* GaIrRuTi (space group #216), superlattice with 1/1 periodicity: GGA-PBEsol density of electronic states g(E) within roughly 0.4 eV on either side of the Fermi level 0.262 states/eV per atom, VRH shear modulus G 126.8 GPa, E_Hill 325.5 GPa, largest normal-mode wavenumber at the simulation cell's Brillouin-zone center 247.7 cm^-1, ν (Hill average) 0.283, longitudinal acoustic velocity (polycrystalline average) 5.830 km s⁻¹
* CoGe₃NiPdPt₃Si₃ (space group #6), superlattice with 1/1 periodicity: r²SCAN density of electronic states g(E) within roughly 0.4 eV on either side of the Fermi level 0.169 states/eV per atom
* Pd4Ag2ZnHg (space group Pmma), 2 + 2 superlattice: SOGGA11 density of electronic states g(E) within roughly 0.4 eV on either side of the Fermi level 0.295 states/eV per atom
* Co₄MnSn₂Ti (space group #123), superlattice with 1/1 periodicity: WC density of electronic states g(E) within roughly 0.4 eV on either side of the Fermi level 0.523 states/eV per atom, spin polarization near EF 24.27 %, maximum atom-resolved spin moment 3.156 Bohr magnetons
* ordered TiTa₀.₅Nb₀.₅Bi (space group #99), superlattice with 1/1 periodicity: WC (remark: doubtful: the average over energy may be far from the value at the Fermi level itself, and can even change the other way) density of electronic states g(E) within roughly 0.4 eV on either side of the Fermi level 0.734 states/eV per atom
* GeMg₂SiY (space group #65), superlattice with 1/1 periodicity: HSE06 density of electronic states g(E) within roughly 0.4 eV on either side of the Fermi level 0.358 states/eV per atom
* Al₄CoNiPt₂ (space group #47): r²SCAN density of electronic states g(E) within roughly 0.4 eV on either side of the Fermi level 0.345 states/eV per atom, spin polarization near EF -6.12 %, maximum atom-resolved spin moment 1.149 Bohr magnetons
* Al₂NbTi (space group #123), superlattice with 1/1 periodicity: BLYP density of electronic states g(E) within roughly 0.4 eV on either side of the Fermi level 0.740 states/eV per atom, VRH shear modulus G 56.10 GPa, E_Hill 145.1 GPa, elastic tensor component C11 222.5 GPa, elastic tensor component C12 52.79 GPa, elastic tensor component C13 82.65 GPa
* 1T-SSeV, superlattice with 1/1 periodicity: vdW-DF-cx density of electronic states g(E) within roughly 0.4 eV on either side of the Fermi level 0.671 states/eV per atom
* ordered Ba₀.₅Ca₀.₅Ag₂ (space group #47), superlattice with 1/1 periodicity: MS2 density of electronic states g(E) within roughly 0.4 eV on either side of the Fermi level 0.399 states/eV per atom
* FeNiAu2 (space group P4mm): r²SCAN (remark: doubtful: it relaxed to a cell whose proportions differ from the given one's by over 8%) density of electronic states g(E) within roughly 0.4 eV on either side of the Fermi level 0.543 states/eV per atom, spin polarization near EF -46.64 %, maximum atom-resolved spin moment 3.194 Bohr magnetons
* 3R-NbS₂: r²SCAN+D3(BJ) density of electronic states g(E) within roughly 0.4 eV on either side of the Fermi level 0.695 states/eV per atom, VRH shear modulus G 28.76 GPa, E_Hill 73.03 GPa, elastic tensor component C11 185.6 GPa, elastic tensor component C12 70.52 GPa, elastic tensor component C13 7.86 GPa